Relaxed structures from a DFT study of a free-standing (111) film of 3 cation layers cut from polar orthorhombic (Pca21) ZrO2; polar axis c, with 4 H2O taken up on each face and 1 × (H⁺ taken off on the positive face and H⁺ added on the negative face) per 46 Å² cell

They can include metastable forms, forms that only their symmetry keeps from distorting, and reference structures, such as a clean host or a free molecule. Many lattices were held, and may come from another functional. Learned potentials proposed many of the starting structures, and made any amorphous part.

A film (16 H, 32 O and 12 Zr atoms), relaxed in r2SCAN+rVV10:
60
Lattice="7.1749 0 0 3.5716 6.3778 0 0 0 27.2" pbc="T T F"
H 2.978 5.126 6.978
H 4.891 1.795 7.127
O 3.421 4.397 7.426
H 7.886 3.213 7.538
H 2.307 3.334 7.495
H 5.876 4.898 7.52
O 5.717 1.843 7.623
H 5.915 2.85 7.7
O 1.527 2.72 7.753
H 0.667 0.481 7.871
O 6.418 4.256 7.99
O 1.013 0.151 8.709
O 8.759 5.773 8.943
O 3.67 2.55 9.283
Zr 3.452 4.733 9.517
Zr 5.275 1.282 9.819
Zr 1.857 1.753 9.844
Zr 7.22 4.627 9.911
O 6.971 2.497 9.951
O 3.353 0.264 10.495
O 9.076 3.778 10.607
O 5.151 4.55 10.662
O 6.567 0.003 10.978
O 4.69 1.991 11.81
O 1.653 1.496 11.89
O 7.254 4.646 12.15
Zr 3.489 0.449 12.649
Zr 5.379 3.715 12.62
Zr 8.846 3.415 12.845
Zr 7.186 0.242 12.851
O 3.392 4.469 12.899
O 6.959 2.293 13.376
O 5.434 5.786 13.524
O 5.221 0.078 13.683
O 2.862 2.041 14.025
O 5.196 3.452 14.762
O 8.16 4.067 14.785
O 7.342 0.362 15.196
Zr 6.976 2.444 15.484
Zr 5.209 5.334 15.698
Zr 8.973 5.765 15.725
O 3.288 0.127 15.853
Zr 3.587 2.304 15.885
O 5.384 1.436 16.343
O 3.315 4.388 16.25
O 1.533 2.26 16.852
O 6.303 3.892 16.984
H 8.721 3.058 17.401
H 6.991 4.386 17.477
H 1.374 0.78 17.741
O 8.431 5.36 17.793
O 4.995 6.178 17.82
H 4.966 2.674 18.134
H 7.855 6.077 18.092
O 4.02 2.486 18.263
H 4.305 5.823 18.426
H 3.671 3.302 18.694
H 9.515 5.09 18.737
O 3.182 4.856 19.3
H 2.962 5.005 20.222

A film (16 H, 32 O and 12 Zr atoms), relaxed in r2SCAN+rVV10:
60
Lattice="7.1749 0 0 3.5716 6.3778 0 0 0 27.2" pbc="T T F"
H 3.808 3.78 6.985
O 3.128 4.402 7.269
H 2.3 3.839 7.446
H 5.689 2.621 7.638
O 5.844 1.683 7.829
H 7.548 2.756 7.786
H 5.66 5.312 7.805
H 8.763 5.912 7.861
H 7.319 0.815 8.138
O 8.283 3.177 8.256
O 5.705 4.511 8.341
O 0.82 0.376 8.712
O 8.776 5.766 8.816
O 3.677 2.651 9.236
Zr 3.601 4.789 9.542
Zr 5.251 1.374 9.838
Zr 1.877 1.851 9.856
Zr 7.18 4.556 9.931
O 6.817 2.601 10.332
O 3.379 0.277 10.389
O 9.142 3.83 10.645
O 5.087 4.704 10.842
O 9.986 6.352 10.97
O 4.531 2.07 11.819
O 1.628 1.458 11.861
O 7.271 4.679 12.136
Zr 3.472 0.438 12.622
Zr 5.395 3.699 12.666
Zr 7.171 0.213 12.834
Zr 8.851 3.408 12.843
O 3.363 4.49 12.995
O 6.947 2.282 13.363
O 5.442 5.774 13.54
O 5.194 0.124 13.677
O 2.805 2.022 14.038
O 5.181 3.433 14.768
O 8.119 4.077 14.766
O 7.326 0.351 15.173
Zr 6.966 2.429 15.48
Zr 5.193 5.327 15.697
Zr 8.958 5.757 15.71
O 3.269 0.123 15.875
Zr 3.57 2.287 15.885
O 3.296 4.378 16.241
O 5.377 1.424 16.34
O 1.514 2.259 16.847
O 6.287 3.881 16.979
H 8.701 3.059 17.393
H 6.977 4.374 17.47
H 1.345 0.774 17.743
O 8.422 5.346 17.779
O 4.958 6.171 17.814
H 4.948 2.655 18.128
H 7.845 6.063 18.074
O 4.001 2.471 18.254
H 4.271 5.813 18.422
H 3.653 3.288 18.685
H 9.496 5.071 18.725
O 3.16 4.834 19.293
H 2.935 4.977 20.215
